DFT results

An N atom (bonded to 1 H at 1.04 Å and 3 Si at 1.79 to 1.90 Å; 5.2 Å from the defect's centre; 1.6 Å into the amorphous Si3N4 from the interface) at an N vacancy (charge +1; 1.2 Å into the amorphous Si3N4 from the interface) in a stack of Si(111) with an overlayer of Si₃N₄ was studied in HSE06 ΔSCF (remark: atoms' shifts narrowly missed their lab check; one small model of the interface; atoms move off their sites), where its ΔEB(N 1s) referenced to the average line position inside the a-Si₃N₄ layer without the defect equals 2.18 eV. N on P's site next to a vacancy of P in zinc-blende InP (F-43m) (charge +3, atom: N with 4 In at 2.16 to 2.29 Å, part of the defect) was studied in HSE06 ΔSCF on r²SCAN geometries (remark: such values missed their lab check; one k-point can split like atoms by about 0.3 eV), where its ΔEB(N 1s) relative to N_P (q = 0) equals 0.81 eV. Within r²SCAN ΔSCF on r²SCAN+rVV10 geometries, an N atom (in C4H12HfN2; bonded to 2 C and Hf, and to Zr of the surface; one of 2 alike) of the adsorbed product of the step Hf(NMe2)3* → Hf(NMe2)2* + NMe2* (earlier: Hf(NMe2)4 dissociates at its bond to NMe2) on clean monoclinic ZrO₂(1̄11) slab (surface coverage 0.75 nm⁻²) (remark: not checked against measurements; the product may have lower forms) is found to have a N 1s ΔBE (ref.: N bound to 2 C and 1 Hf in gaseous Hf[N(CH3)2]4) of 0.39 eV, a N 1s BE shift due to initial-state effects, relative to N with bonds to 2 C and Hf in Hf(NMe2)4 vapor of 1.67 eV and a core-hole screening contribution to the N 1s core-level shift with respect to N bound to 2 C and Hf in gas-phase TDMAH of -1.28 eV. Within PBEsol ΔSCF on HSE06 geometries, an N atom (bonded to 4 Ga at 1.94 to 1.96 Å; 3.2 Å from the defect's centre; 6.1 Å into the GaN from the interface at the N face (000-1) of GaN) at an N vacancy (charge 0; spin moment 1 μB; 6.2 Å into the GaN from the interface at the N face (000-1) of GaN) in a stack of fully strained Al₀.₂₅Ga₀.₇₅N epilayer on GaN(0001) (remark: atoms' shifts narrowly missed their lab check; one small model of the interface; the alloy is an ordered stand-in; the mean of any spin-split line) is found to have a N 1s core-level shift (CLS) from the mean binding energy inside the GaN in the absence of the defect of -0.13 eV. An N atom (bonded to 3 Ga at 1.93 to 1.95 Å and 1 Ge at 2.03 Å; bonded to the added Ge; 1.6 Å into the GaN from the interface at the Ga face (0001) of GaN) at a Ga dangling bond (backed by three N) with Ge in place of the Ga (charge 0; 0.6 Å into the GaN from the interface at the Ga face (0001) of GaN) in a stack of Al₂SiO₅/GaN(0001) interface was studied in HSE06 ΔSCF (remark: atoms' shifts narrowly missed their lab check; one small model of the interface), where its N 1s BE shift vs. the same atom without the defect equals -0.01 eV. Within r²SCAN ΔSCF, a N-vacancy complex in α-Ge (at the measured lattice, charge -1, atom: N with 3 Ge at 1.95 to 1.96 Å, part of the defect) (remark: such values missed their lab check; the ground state's spin is unsure; one k-point can split like atoms by about 0.3 eV) is found to have a ΔEB(N 1s) relative to N_Ge (q = -1) of 0.31 eV, an initial-state contribution to the N 1s core-level shift relative to substitutional N on the Ge site in charge state -1 of 0.23 eV and a final-state component of the N 1s CLS (vs. N_Ge with q = -1) of 0.08 eV. An N atom (in C8H24N4Ta; bonded to 2 C and Ta, and to Hf of the surface; one of 2 alike) of the adsorbed product of the step Ta(NMe2)5 → Ta(NMe2)4* + NMe2* on clean monoclinic HfO₂(1̄11) slab (surface coverage 0.76 nm⁻²) was studied in HSE06 ΔSCF on r²SCAN+rVV10 geometries (remark: not checked against measurements; the product may have lower forms), where its ΔBE(N 1s) referenced to N with 2 C neighbors and one Ta neighbor in gaseous Ta(NMe2)5, 5-atom average equals 0.64 eV. An N atom (bonded to H and 2 C, and to Ru of the surface; donating an H bond to O) of intact adsorbed HNEt2 on Ru(0001) slab with an ordered (2×2) overlayer of O adatoms in threefold hcp positions (¼ monolayer) (surface coverage 0.99 nm⁻²) was studied in PBEsol ΔSCF on r²SCAN+rVV10 geometries (remark: not checked against measurements), where its core-level N 1s binding-energy shift (relative to N bonded to H and 2 C in gaseous HNEt2, after adding the adsorbate-free surface's work function) equals 0.11 eV. Within HSE06 ΔSCF, an N atom (bonded to 4 Ga at 1.86 to 1.95 Å; 1.9 Å from the defect's centre; 1.6 Å into the GaN from the interface at the Ga face (0001) of GaN) at a Ga dangling bond (backed by three N) (charge +1; 1.1 Å into the GaN from the interface at the Ga face (0001) of GaN) in a stack of slab of GaN with SiO₂-covered polar faces (remark: atoms' shifts narrowly missed their lab check; one small model of the interface) is found to have a N 1s core-level shift (CLS) from the mean binding energy inside the GaN in the absence of the defect of 0.51 eV. An N atom (in a molecule with no bond to the surface; bonded to C and N; accepting an H bond from O) of intact adsorbed 1,2,4-triazole on OH/H-terminated Si(100)-(2×1) (one of each per dimer, all OH on the same side of the dimer row) (surface coverage 0.85 nm⁻²) was studied in PBEsol ΔSCF on r²SCAN+rVV10 geometries (remark: not checked against measurements; the surface is metastable, as it has a lower form), where its core-level N 1s binding-energy shift (relative to N bonded to C and N in gaseous triazole) equals -1.17 eV. An N atom (bonded to 2 Si at 1.73 to 1.77 Å and 1 Ga at 1.92 Å; 2.5 Å from the defect's centre; 1.2 Å into the amorphous Si3N4 from the interface at the Ga face (0001) of GaN) at an N vacancy (charge -1; 3.4 Å into the amorphous Si3N4 from the interface at the Ga face (0001) of GaN) in a stack of slab of GaN with Si₃N₄-covered polar faces was studied in r²SCAN ΔSCF on HSE06 geometries (remark: atoms' shifts narrowly missed their lab check; one small model of the interface), where its N 1s BE shift vs. the same atom without the defect equals -0.36 eV. Within PBEsol ΔSCF on r²SCAN+rVV10 geometries, an N atom (in C11H24HfN3; bonded to H, 2 C and Hf) of reacted HfCp(NMe2)3 (turned into C11H24HfN3 (with H from the slab, on O)) on (001)-oriented anatase TiO₂ after surface hydroxylation (4.7 × 10¹⁴ terminal OH groups/cm²) (surface coverage 0.78 nm⁻²) (remark: not checked against measurements; the real surface's full reconstruction is left out; other products may be lower) is found to have a N 1s core-level shift (CLS) vs. N bonded to 2 C and Hf in gas-phase CpHf(NMe2)3, averaged over 3 such atoms of 2.02 eV. Within HSE06 ΔSCF on r²SCAN geometries, Al on Ga's site next to Si on Ga's site in wurtzite GaN (P63mc) (charge +1, atom: N with 1 Si at 1.79 Å, 1 Al at 1.95 Å and 2 Ga at 2.02 Å, 1.8 Å from the defect) (remark: such values missed their lab check) is found to have a N 1s core-level shift relative to the perfect crystal of 0.86 eV. Within PBEsol ΔSCF on r²SCAN+rVV10 geometries, an N atom (in C6H18N3Ti; bonded to 2 C and Ti, and to Ta of the surface; one of 2 alike) of the adsorbed product of the step Ti(NMe2)4 → Ti(NMe2)3* + NMe2* on bare Ta(110) (coverage 0.81 per nm²) (remark: not checked against measurements; the product may have lower forms) is found to have a N 1s binding energy shift with respect to N bound to 2 C and one Ti in gas-phase TDMAT (work function of the adsorbate-free surface added) of 0.62 eV. An N atom (in C9H17HfN2; bonded to 2 C and Hf) of reacted HfCp(NMe2)3 (split into C9H17HfN2 (on Mo and O) and C2H6N (on Mo)) on half-monolayer (2×1) phase of O in triply coordinated sites on Mo(110) (surface coverage 0.89 nm⁻²) was studied in RPBE ΔSCF on r²SCAN+rVV10 geometries (remark: not checked against measurements; other products may be lower; the hole is probably overscreened in this small cell), where its core-level N 1s binding-energy shift (relative to N bonded to 2 C and Hf in gaseous HfCp(NMe2)3, a mean over 3 such atoms, after adding the adsorbate-free surface's work function) equals 0.04 eV. Within RPBE ΔSCF on r²SCAN+rVV10 geometries, an N atom (bonded to 2 H, and to Ti of the surface) of intact adsorbed NH2 on TiN(111), with a full layer of NH in the places of the next N (coverage 1.08 per nm²) (remark: not checked against measurements; an idealized termination; at best metastable, as a reacted form is lower; a bond of the surface opens; the hole is probably overscreened in this small cell) is found to have a N 1s BE shift from N with 3 bonded H neighbors in NH₃ vapor (WF of the adsorbate-free surface added) of -4.51 eV.